Computed values

Q: What does PBEsol give for a wurtzite cadmium selenide(11-20) slab in P6_3mc (4.3 Å film)?
A: The surface energy is 0.27 J/m².

Task: estimate the r2SCAN result for a GeNiPdSi(0 1 0) slab in Pmc2_1 (5.9 Å film).
Answer: surface energy 1.68 J/m²